Calculations on CaPbSn2O6 [#123] with TPSS yield a theoretical lowest direct bandgap of 1.934 eV.